compound & symmetry & case & method & result \\
\hline
Ta2TiC3 & P-3m1 & on the lattice of Hf2TiC3 & DFT (PBE) & mean distance to the nearest neighbour 2.268 Å; mean distance from the Ta site to its 6 nearest neighbours 2.277 Å \\
trigonal Ge₂Al₂Te₅ & P3̄m1 & constrained to the Ge₂Ga₂Te₅ lattice & rev-vdW-DF2 & mean distance to the nearest neighbour 2.862 Å; mean distance from the Al site to its 6 nearest neighbours 2.872 Å \\
tetragonal ZnMgO₂ & P4̄m2 & (001) plane strained biaxially by +1.5%, remaining dimensions unchanged & DFT (PBE) & mean distance to the nearest neighbour 2.012 Å; shortest distance from Mg to its first shell of neighbours 2.006 Å; longest distance from Mg to its first shell of neighbours 2.006 Å \\
cubic iron platinum (FePt) & Pm3̄m & constrained to the FeCo lattice & DFT (PBEsol) & mean distance to the nearest neighbour 2.424 Å; mean distance from the Pt site to its 8 nearest neighbours 2.424 Å \\
cubic InSc₃N₄ & Pm3̄m & constrained to the Sc₃TiN₄ lattice & DFT-LDA & mean distance to the nearest neighbour 2.181 Å; mean distance from the In site to its 6 nearest neighbours 2.181 Å \\
trigonal MoZrHf₂N₄ & P3m1 & (0001) plane strained biaxially by +2%, remaining dimensions unchanged & DFT (PBEsol) & mean distance to the nearest neighbour 2.259 Å; shortest distance from Mo to its first shell of neighbours 2.228 Å; longest distance from Mo to its first shell of neighbours 2.294 Å \\
rhombohedral TaLaMg₂O₆ & R3̄ & (0001) plane strained biaxially by +2%, remaining dimensions unchanged & DFT (PBEsol) & mean distance to the nearest neighbour 2.068 Å; shortest distance from La to its first shell of neighbours 2.431 Å; longest distance from La to its first shell of neighbours 2.431 Å \\
Fe3Pd4Ni2Si3 & P-3m1 & on the lattice of Fe3Co4Ni2Si3 & DFT (PBE) & mean distance to the nearest neighbour 2.330 Å; mean distance from the Pd site to its first shell of neighbours 2.558 Å \\
TiIr2NiSi4 & Pm & +3.38% shear strain between [100] and [010] & DFT (PBE) & mean distance to the nearest neighbour 2.355 Å; shortest distance from Ir to its first shell of neighbours 2.322 Å; longest distance from Ir to its first shell of neighbours 2.727 Å \\
cubic PdMg & Pm3̄m & constrained to the MgAg lattice & r2SCAN meta-GGA & mean distance to the nearest neighbour 2.857 Å; mean distance from the Pd site to its 8 nearest neighbours 2.857 Å \\
trigonal WNbSe₂Te₂ & P3m1 & (0001) plane strained biaxially by -3%, remaining dimensions unchanged & PBE+D3(BJ) & mean distance to the nearest neighbour 2.609 Å; shortest distance from Nb to its first shell of neighbours 2.558 Å; longest distance from Nb to its first shell of neighbours 2.762 Å \\
orthorhombic AlTaF₅ & Immm & (001) plane strained biaxially by +4.5%, remaining dimensions unchanged & PBE+D3(BJ) & mean distance to the nearest neighbour 1.857 Å; shortest distance from Al to its first shell of neighbours 1.771 Å; longest distance from Al to its first shell of neighbours 1.897 Å \\
monoclinic Zn₄CdMgO₆ & Cm & -2.4% strain along [010], no Poisson relaxation & DFT (PBE) & mean distance to the nearest neighbour 1.995 Å; shortest distance from Mg to its first shell of neighbours 1.934 Å; longest distance from Mg to its first shell of neighbours 1.995 Å \\
SnTiSe₄ & - & isolated sheet, biaxial strain ε_∥ = +1.5% & DFT (PBEsol) & mean distance to the nearest neighbour 2.592 Å; height between the outermost atoms 3.094 Å; shortest distance from Se to its first shell of neighbours 2.571 Å; longest distance from Se to its first shell of neighbours 2.758 Å \\
orthorhombic CdSrAsBr & Pmm2 & constrained to the SrCdAsI lattice & DFT (PBEsol) & mean distance to the nearest neighbour 2.763 Å; mean distance from the Br site to its 4 nearest neighbours 3.207 Å \\
tetragonal HZO (HfZrO₄) & I4̄m2 & strained +3% in shear between [110] and [001] & r2SCAN meta-GGA & mean distance to the nearest neighbour 2.065 Å; shortest distance from Hf to its first shell of neighbours 2.061 Å; longest distance from Hf to its first shell of neighbours 2.128 Å \\
orthorhombic CoWSi & Pnma & constrained to the WPdSi lattice & DFT (PBE) & mean distance to the nearest neighbour 2.475 Å; mean distance from the Co site to its 4 nearest neighbours 2.397 Å \\
monoclinic Bi₃Sb & Cm & +2.25% strain along [100], no Poisson relaxation & DFT (PBE) & mean distance to the nearest neighbour 3.050 Å; shortest distance from Sb to its first shell of neighbours 3.028 Å; longest distance from Sb to its first shell of neighbours 3.039 Å \\
orthorhombic indium(III) antimonide (InSb) & Pmmn & -3% strain along [010], no Poisson relaxation & DFT (PBE) & mean distance to the nearest neighbour 2.981 Å; shortest distance from Sb to its first shell of neighbours 2.981 Å; longest distance from Sb to its first shell of neighbours 3.294 Å \\
monoclinic In₃Mg₃Si₂ & Pm & (001) plane strained biaxially by -3.6%, remaining dimensions unchanged & DFT (PBE) & mean distance to the nearest neighbour 2.707 Å; shortest distance from In to its first shell of neighbours 2.656 Å; longest distance from In to its first shell of neighbours 3.635 Å \\
monoclinic MgCdSe₂ & Cm & constrained to the CdMnSe₂ lattice & DFT (PBEsol) & mean distance to the nearest neighbour 2.543 Å; mean distance from the Mg site to its 4 nearest neighbours 2.530 Å \\
cubic BiAg₂Li & Fm3̄m & constrained to the LiAg₂Sb lattice & DFT (PBEsol) & mean distance to the nearest neighbour 2.874 Å; mean distance from the Bi site to its 8 nearest neighbours 2.874 Å \\
orthorhombic Sn₄Au & Ccce & +2.4% strain along [001], no Poisson relaxation & DFT-LDA & mean distance to the nearest neighbour 2.861 Å; shortest distance from Au to its first shell of neighbours 2.861 Å; longest distance from Au to its first shell of neighbours 2.878 Å \\
hexagonal BiCd₂ & P6/mmm & constrained to the In₂Bi lattice & DFT (PBE) & mean distance to the nearest neighbour 3.255 Å; mean distance from the Cd site to its 11 nearest neighbours 3.462 Å \\
monoclinic AlGaN₂O₈ & C2 & (001) plane strained biaxially by +1.6%, remaining dimensions unchanged & DFT (PBE) & mean distance to the nearest neighbour 1.459 Å; shortest distance from Ga to its first shell of neighbours 1.874 Å; longest distance from Ga to its first shell of neighbours 1.931 Å \\
monoclinic Ti₄ZrN₅ & C2/m & -3% strain along [010], no Poisson relaxation & DFT (PBEsol) & mean distance to the nearest neighbour 2.070 Å; shortest distance from Ti to its first shell of neighbours 2.047 Å; longest distance from Ti to its first shell of neighbours 2.202 Å \\
tetragonal SnCSi₆ & P4̄2m & (001) plane strained biaxially by -1.5%, remaining dimensions unchanged & DFT (PBE) & mean distance to the nearest neighbour 2.153 Å; shortest distance from Si to its first shell of neighbours 2.005 Å; longest distance from Si to its first shell of neighbours 2.353 Å \\
MoW₃S₇Te & - & isolated sheet, biaxial strain ε_∥ = +1.2% & r2SCAN meta-GGA & mean distance to the nearest neighbour 2.437 Å; height between the outermost atoms 3.576 Å; shortest distance from Mo to its first shell of neighbours 2.409 Å; longest distance from Mo to its first shell of neighbours 2.431 Å \\
SiGe & P3m1 & +2% uniaxial strain along [0001], other dimensions held & DFT (PBEsol) & mean distance to the nearest neighbour 2.410 Å; shortest distance from Si to its first shell of neighbours 2.384 Å; longest distance from Si to its first shell of neighbours 2.439 Å \\
Ru2CoCuAl2 & P4/mmm & on the lattice of Ru2IrCuAl2 & DFT (PBE) & mean distance to the nearest neighbour 2.581 Å; mean distance from the Co site to its 8 nearest neighbours 2.555 Å \\
rhombohedral NbSc₂BaO₆ & R32 & constrained to the SrSc₂NbO₆ lattice & DFT (PBE) & mean distance to the nearest neighbour 2.025 Å; mean distance from the Ba site to its 3 nearest neighbours 2.501 Å \\
monoclinic Cd₄Co₄YLaAs₄ & Pm & constrained to the LaYCo₄Au₄As₄ lattice & DFT (PBEsol) & mean distance to the nearest neighbour 2.492 Å; mean distance from the Cd site to its first shell of neighbours 2.845 Å \\